Q: What does HSE06 ΔSCF on r2SCAN geometries give for the As_{N}–Ga_{i} complex in GaN (gallium(III) nitride) (charge +1, atom: As with 5 Ga at 2.30 to 2.43 Å, part of the defect) (remark: such values missed their lab check)?
A: The As 3d core-level binding energy shift relative to substitutional As on the Ga site in charge state +2 is -4.22 eV.

Task: estimate the HSE06 ΔSCF on r2SCAN geometries result for Sb on B's site in cubic BAs (F-43m) (charge 0, atom: As with 3 B at 2.04 Å, 1 Sb at 2.66 Å and 3 As at 2.83 Å, 2.7 Å from the defect) (remark: such values missed their lab check).
Answer: As 3d core-level binding energy shift from the defect-free crystal -1.15 eV

Q: What does PBEsol ΔSCF on r2SCAN geometries give for Cl on As's site in zinc-blende GaAs (F-43m) (charge 0, atom: As with 4 Ga at 2.46 to 2.79 Å, 3.8 Å from the defect) (remark: such values missed their lab check; one k-point can split like atoms by about 0.3 eV)?
A: The As 3d core-level binding energy shift from the defect-free crystal is -0.13 eV.

Task: estimate the HSE06 ΔSCF on r2SCAN geometries result for As on Ge's site next to interstitial O in diamond-cubic Ge (Fd-3m) (at the measured lattice, charge +1, atom: As with 4 Ge at 2.44 to 2.50 Å and 1 O at 2.85 Å, part of the defect) (remark: such values missed their lab check; one k-point can split like atoms by about 0.3 eV).
Answer: As 3d core-level binding energy shift relative to substitutional As on the Ge site in charge state +1 -0.15 eV

Task: estimate the PBEsol ΔSCF on r2SCAN geometries result for the As_{Si}–C_{O} complex in alpha-quartz silicon dioxide (P3_221) (charge -1, atom: As with 1 C at 1.79 Å and 2 O at 1.85 to 1.89 Å, part of the defect) (remark: such values missed their lab check).
Answer: As 3d core-level binding energy shift relative to substitutional As on the Si site in charge state +1 -5.97 eV

Task: estimate the HSE06 ΔSCF on r2SCAN geometries result for the V_{Al}–V_{As} complex in AlAs (aluminum arsenide) (charge -2, atom: As with 3 Al at 2.40 to 2.42 Å, 2.2 Å from the defect) (remark: such values missed their lab check).
Answer: As 3d core-level binding energy shift from the defect-free crystal -1.50 eV

Task: estimate the r2SCAN ΔSCF on HSE06 geometries result for an As atom (bonded to 2 Ga at 2.49 to 2.54 Å and 1 As at 2.53 Å; 0.8 Å into the GaAs from the interface) in a stack of Al2O3 on GaAs(001) with As termination (remark: atoms' shifts narrowly missed their lab check; one small model of the interface).
Answer: arsenic 3d binding energy minus its average over the interior of the GaAs 0.19 eV

Q: What does r2SCAN ΔSCF give for a vacancy of Ga next to interstitial H in CuAu-I ordered InGaAs2 (P-4m2) (In and Ga in alternate (001) planes (the real alloy is mostly random), charge -2, atom: As with 1 Ga at 2.42 Å and 2 In at 2.60 Å, 2.3 Å from the defect) (remark: such values missed their lab check; one k-point can split like atoms by about 0.3 eV)?
A: The As 3d core-level binding energy shift from the defect-free crystal is -0.99 eV, the As 3d BE shift due to initial-state effects, relative to the perfect lattice is -0.97 eV and the ΔEB(As 3d) due to final-state effects (vs. the pristine host) is -0.02 eV.

Q: What does r2SCAN ΔSCF on HSE06 geometries give for an As atom (bonded to 1 Ga at 2.46 Å, 1 Al at 2.51 Å and 1 In at 2.69 Å; 0.0 Å from the defect's centre; 0.8 Å into the In0.5Ga0.5As from the interface) at an As dangling bond (backed by one Al, one Ga and one In) (charge -1; 0.8 Å into the In0.5Ga0.5As from the interface) in a stack of Al2O3 on In0.5Ga0.5As(001) with As termination (remark: atoms' shifts narrowly missed their lab check; one small model of the interface; the alloy is an ordered stand-in)?
A: The EB(As 3d, with defect) − EB(As 3d, same atom without defect) is -1.37 eV.

Task: estimate the HSE06 ΔSCF on r2SCAN geometries result for the As_{Si}–O_{i} complex in Si (silicon) (charge +1, atom: As with 4 Si at 2.38 to 2.43 Å and 1 O at 2.95 Å, part of the defect) (remark: such values missed their lab check; one k-point can split like atoms by about 0.3 eV).
Answer: As 3d core-level binding energy shift relative to substitutional As on the Si site in charge state +1 -0.14 eV

Task: estimate the PBEsol ΔSCF on HSE06 geometries result for an As atom (bonded to 4 Ga at 2.44 to 2.63 Å; 2.8 Å into the GaAs from the interface) in a stack of HfO2/GaAs(110) (remark: atoms' shifts narrowly missed their lab check; one small model of the interface).
Answer: arsenic 3d binding energy minus its average over the interior of the GaAs 0.00 eV, initial-state ΔBE(As 3d) vs. mean line in the GaAs interior 0.04 eV and total minus initial-state As 3d core-level shift (both relative to the mean line inside the GaAs) -0.04 eV

Q: What does HSE06 ΔSCF on r2SCAN geometries give for As on Ge's site in rutile GeO2 (P42/mnm) (charge -1, atom: As with 6 O at 2.02 to 2.03 Å, part of the defect) (remark: such values missed their lab check)?
A: The As 3d core-level binding energy shift relative to substitutional As on the Ge site in charge state +1 is -2.90 eV.